First-principles data

compound; symmetry; case; functional; remark; result
orthorhombic GeSnC; F222; -; PET-OMat-S (machine-learned potential); -; V/N 18.9 A^3/atom
KBiZr2O6; R3; -; r²SCAN; -; "absorption edge at α = 10 μm⁻¹ 4.325 eV; reflectance at 589 nm 15.10 %; RI at 589 nm 2.271; k at 589 nm 0.000; RI at 193 nm 2.304; k at 193 nm 1.794"
Be2Hg3Se2Te3; R3m; -; SCAN; doubtful: it includes the strain energy of another functional's geometry; E_form -0.21 eV atom⁻¹
NiCuAl2; Imm2; +1% biaxial strain in the (001) plane; GGA-PBEsol; -; V/N 12.8 A^3/atom
cubic molybdenum iridium nitride (Mo3IrN); Pm-3m; -; GGA-PBEsol; -; V/N 13.2 A^3/atom
hexagonal Co-Pd-Ru compound Co4PdRu3; P-6m2; -; rSCAN; "not the ground state; doubtful: it includes the strain energy of another functional's geometry"; E_form 0.21 eV atom⁻¹
monoclinic V3TeSe5; Cm; with the lattice vectors of Ta3TeSe5; HSE06+D3(BJ); -; magnetic moment per atom 0.40 μB/atom
hexagonal NiCN2; P63/mmc; -; r2SCAN+rVV10; "not the ground state; doubtful"; computed VBM–CBM gap 0.00 eV
ZrTeS4; P2/m; -; HSE06+D3(BJ); -; computed VBM–CBM gap 1.49 eV
orthorhombic beryllium mercury telluride (BeHg2Te3); Cmc21; -; PBEsol+D3; -; computed VBM–CBM gap 0.35 eV
HfSnS3Se; Cm; -2.4% uniaxial strain along [010], other dimensions held; LDA; -; electronic DOS in a window of about ±0.2 eV centered on the Fermi energy 0.160 states/eV per atom
trigonal sodium lithium hafnium fluoride (NaLiHfF6); P312; -; LDA; -; E_form -3.86 eV atom⁻¹
Mg2Cd2S3Se; R3m; -; GGA-PBEsol; -; electron band mass 0.17 m_0
rhombohedral Nb2Zr2CN3; R-3m; -; PET-MAD-S 1.6 (machine-learned potential); without LO-TO splitting; ω_max(Γ) 567 cm⁻¹
trigonal RbAgSiCl6; P312; under 4 GPa pressure; TASK; -; median photon energy of the optical transitions 11.87 eV
W4CuAgGa2; Pm; +3% biaxial strain in the (001) plane; optPBE-vdW; -; computed VBM–CBM gap 0.00 eV
orthorhombic rubidium silver hafnium oxide (Rb2Ag2HfO4); C222; -; GGA-PBEsol; without LO-TO splitting; ω_max(Γ) 652 cm⁻¹
tetragonal rubidium rhodium oxide (Rb3RhO4); I4/mmm; ε_[100] = -2%, uniaxial; PET-OMat-S (machine-learned potential); -; V/N 20.8 A^3/atom
tetragonal PtTiGeSi; P4mm; -; r2SCAN+rVV10; -; computed VBM–CBM gap 0.00 eV
trigonal Hf4SnSe8Te2; P3m1; -; LDA; doubtful: it includes the strain energy of another functional's geometry; E_form -1.04 eV atom⁻¹
BeSiN2; Pca21; -; HSE06@PBE; -; computed VBM–CBM gap 6.10 eV
trigonal calcium tungsten oxide (CaW2O6); P-31m; -; GGA-PBEsol; -; "reflectance at 589 nm 8.410 %; RI at 589 nm 1.817; k at 589 nm 0.022; RI at 193 nm 1.864; k at 193 nm 0.631"
Y6As2SbBi3; C2/m; at 1 GPa; r²SCAN; -; V/N 28.4 A^3/atom
tetragonal Ta-W-V compound TaW4V4; I4/mmm; -; GGA-PBEsol; -; V/N 14.6 A^3/atom
monoclinic Cu-Pd compound Cu2Pd5; C2/m; -; r²SCAN; -; computed VBM–CBM gap 0.00 eV
rhombohedral Ga7N3As4; R3m; -; GGA-PBEsol; -; E_form -0.11 eV atom⁻¹
tetragonal Pt-Co-Al compound Pt4CoAl5; P4/mmm; applied [001]–[100] shear of +4.5%; BLYP; -; computed VBM–CBM gap 0.00 eV
WMoIr2Co4; Amm2; -0.5% biaxial strain in the (001) plane; r²SCAN; -; magnetic moment per atom 0.41 μB/atom
Mg2MoN3; C2/c; -; HSE; -; electronic DOS in a window of about ±0.4 eV centered on the Fermi energy 0.098 states/eV per atom
monoclinic Mn-Fe-Pd-Ni compound Mn2Fe2PdNi3; C2/m; -; HSE; doubtful: it includes the strain energy of another functional's geometry; E_form -0.03 eV atom⁻¹
CaOF; C2/m; +3.6% biaxial strain in the (001) plane; r²SCAN; doubtful: two programs disagree under PBEsol; "orientationally averaged effective hole mass (harmonic average) 7.386 m_0; strain-induced change in total energy 14.46 meV per atom"
C2H4N2NiSe4; P21/c; -; HISS; -; "computed smallest direct gap 3.210 eV; orientationally averaged effective hole mass (harmonic average) 1.635 m_0"